DFT results

ZrTa2VS8 (P2/m) by vdW-DF2 → magnetic moment 0.15 Bohr magnetons per atom
tetragonal Mn<sub>2</sub>Co<sub>4</sub>AlGe (#123), +3% uniaxial strain along [001], other dimensions held by DFT (r2SCAN) → magnetic moment 1.15 Bohr magnetons per atom
orthorhombic UO<sub>2</sub>Br (#63), +1.6% uniaxial strain along [100] by r2SCAN+D3(BJ) → magnetic moment 0.25 Bohr magnetons per atom
tetragonal SrCrF<sub>4</sub> (#140), spins alternating (101) planes by TASK → magnetic moment 0.00 Bohr magnetons per atom